Computed values

Task: estimate the DFT (r2SCAN) result for Mg$_{6}$Ag$_{5}$In (Immm, no. 71).
Answer: plasma energy 6.92 eV, r.m.s. Fermi speed 11.5 ×10⁵ m/s, ρλ 12.2 ×10⁻¹⁶ Ω m², plasma frequency along the direction where it is lowest 6.50 eV, maximum plasma frequency 7.26 eV and resistivity–mean free path product along the best axis 10.9 ×10⁻¹⁶ Ω m²

Task: estimate the DFT (r2SCAN) result for LaSc (Cmcm, no. 63).
Answer: plasma energy 1.29 eV, r.m.s. Fermi speed 1.99 ×10⁵ m/s, ρλ 63.3 ×10⁻¹⁶ Ω m², plasma frequency along the direction where it is lowest 0.97 eV, maximum plasma frequency 1.50 eV and resistivity–mean free path product along the best axis 47.9 ×10⁻¹⁶ Ω m²